First-principles data

## Ge5SeS4 in C2/m
r²SCAN results
absorption of a small sphere in water (400 to 700 nm): 6.4 μm²/μm³
absorption of a small sphere in water (700 to 1350 nm): 1.6 μm²/μm³

## C12H18ClNO2 in P21
r2SCAN+rVV10 results
energy of formation: -0.3 eV/atom

## Ce-Pd-Sn compound CePdSn in P-62m
r²SCAN results
states at Fermi level with spin-orbit coupling: 0.39 per eV per atom

## V-Pd-Pt compound VPd8Pt2 in C2/m
r²SCAN results
nearest neighbours (Pd–Pd): 2.67 Å
nearest neighbours (V–Pd): 2.69 Å
nearest neighbours (Pt–Pt): 2.74 Å

## PdPtGa4 in P4/mmm
r²SCAN results
volume: 17 Å³/atom

## Sr-Pt-Ag compound Sr5Pt2Ag in I4/mcm
r²SCAN results
reflectance (450 nm): 39 %
reflectance (550 nm): 54 %
reflectance (633 nm): 59 %
reflectance (650 nm): 60 %

## Pd8InAl2 in C2/m
r²SCAN results
elastic constant (C11): 229 GPa
elastic constant (C12): 142 GPa
elastic constant (C13): 109 GPa
elastic constant (C22): 216 GPa
elastic constant (C23): 138 GPa
elastic constant (C33): 244 GPa

## Ti2MnGa in P4/mmm
r²SCAN results
interband ε2 (0.5 eV): 34
interband ε2 (0.75 eV): 26
interband ε2 (1 eV): 22
interband ε2 (1.25 eV): 21
interband ε2 (1.5 eV): 26
interband ε2 (2 eV): 26

## Ta-Cu-Au compound TaCu4Au5 in P4/mmm
r²SCAN results
nearest neighbours (Cu–Au): 2.67 Å
nearest neighbours (Ta–Au): 2.87 Å

## GdAt2Br in C2/m
r2SCAN+rVV10 results
Curie Weiss temperature: -4.6 K

## calcium indium gallium fluoride Ca2InGaF8 in P2/m
r²SCAN results
volume: 15 Å³/atom

## Ag-Hf-In compound Ag2HfIn in Fm-3m
r²SCAN results
elastic constant (C11): 127 GPa
elastic constant (C12): 117 GPa
elastic constant (C44): 67.8 GPa

## lithium lanthanum phosphide Li3LaP2 in P-3m1
r2SCAN shifted to the HSE06 gap results
refractive index at 589 nm (across c): 3.66
refractive index at 589 nm (along c): 3.52

## CuC2O4·3H2O in Pcca
r2SCAN+U+rVV10 results
mean Bader charge (Cu): 1.34 e
mean Bader charge (H): 0.65 e
mean Bader charge (C): 1.75 e
mean Bader charge (O): -1.25 e

## NbRuRhAu in Pmmm
r²SCAN results
states at Fermi level with spin-orbit coupling: 0.75 per eV per atom

## Rh-Zn-Ga compound Rh6Zn5Ga in Cmmm
r²SCAN results
permittivity at 633 nm (ε1): 0.31
permittivity at 633 nm (ε2): 12

## Pt-Cu-Zn compound PtCu2Zn4 in I4/mmm
r²SCAN results
reflectance (450 nm): 50 %
reflectance (550 nm): 66 %
reflectance (633 nm): 69 %
reflectance (650 nm): 69 %

## La-Sc-Ir compound LaScIr in Pnma
r²SCAN results
field gradient Vzz (La): 13.7 ×10²¹ V/m²
field gradient's asymmetry (La): 0.07
quadrupole coupling size (La): 68.2 MHz
highest NQR line (La): 14.6 MHz
field gradient Vzz (Sc): 1.31 ×10²¹ V/m²
field gradient's asymmetry (Sc): 0.96

## Nd2NCl2F in Ibam
HSE results
remark: 4f levels left out
computed band gap: 3.6 eV

## yttrium iron ruthenium silicide Y2FeRuSi2 in P-4m2, 99Ru Mössbauer spectroscopy
r²SCAN results
isomer shift against Ru metal (Ru): -0.23 mm/s
quadrupole coupling (Ru): -0.11 mm/s
field gradient Vzz (Ru): -1.42 ×10²¹ V/m²
field gradient's asymmetry (Ru): 0.46

## thallium silver cobalt fluoride Tl2AgCo3F12 in R-3m
r2SCAN+U results
electron mass (in the ab plane): 11 m_e
electron mass (along c): 12 m_e

## Y-In-Sn compound Y2In5Sn in Pbam
r²SCAN results
electrons per atom (filled shells, Y 4d): 2.3
band centre from the Fermi level (filled shells, Y 4d): -2.39 eV
electrons per atom (filled shells, In 5s): 1.1
band centre from the Fermi level (filled shells, In 5s): -5.50 eV
electrons per atom (filled shells, In 5p): 1.9
band centre from the Fermi level (filled shells, In 5p): -3.28 eV

## sodium manganese protactinium nitride NaMnPaN3 in C2/m
r²SCAN results
energy above hull: 61 meV/atom
cohesive energy: 5.27 eV/atom
density: 7.33 g/cm³
formation energy with spin-orbit coupling: -1.105 eV/atom

## beta-ReCl4 in P2/c
r2SCAN+rVV10 results
electron density of states mass: 16 m_e
effective density of conduction states at 300 K: 1.5e+21 per cm³
distance to the next conduction band of its spin: 0.00 eV
hole mass: 11 m_e
hole density of states mass: 16 m_e
effective density of valence states at 300 K: 1.6e+21 per cm³

## sodium orthotitanate in P-1
r²SCAN results
electron density of states mass: 0.63 m_e
effective density of conduction states at 300 K: 1.2e+19 per cm³
distance to the next conduction band: 0.98 eV
hole mass: 21 m_e
hole density of states mass: 21 m_e
effective density of valence states at 300 K: 2.5e+21 per cm³

## calcium rhodium arsenide CaRhAs in P-62m
r²SCAN results
states at the Fermi level per eV per atom of its element (Ca 3d): 0.10
states at the Fermi level per eV per atom of its element (Rh 4d): 0.31
states at the Fermi level per eV per atom of its element (As 4s): 0.009
states at the Fermi level per eV per atom of its element (As 4p): 0.17

## cerium beryllium chromium sulfide Ce3BeCrS7 in P63
r²SCAN results
electron density of states mass: 3.9 m_e
effective density of conduction states at 300 K: 1.9e+20 per cm³
distance to the next conduction band of its spin: 0.00 eV
distance to the conduction bottom of the other spin: 0.11 eV
hole density of states mass: 24 m_e
effective density of valence states at 300 K: 3e+21 per cm³

## Ba12Pd5Ag in C2/m
r2SCAN+rVV10 results
resistivity times mean free path along worst axis: 54.7 ×10⁻¹⁶ Ω m²

## Tl2Mo7O22 in C2/c
r²SCAN results
mean electron mass: 5.80 m_e

## LaMg2SnGe in I4mm
r²SCAN results
energy of formation: -0.6 eV/atom

## AgGaAl4 in P2/c
r²SCAN results
field gradient Vzz (Ag): 2.42 ×10²¹ V/m²
field gradient's asymmetry (Ag): 0.62
field gradient Vzz (Ga): 0.75 ×10²¹ V/m²
field gradient's asymmetry (Ga): 0.93
quadrupole coupling size (Ga): 3.08 MHz
highest NQR line (Ga): 1.75 MHz

## gadolinium osmium germanide Gd3Os4Ge13 in Pm-3n
r²SCAN results
states at the Fermi level: 0.36 per eV per atom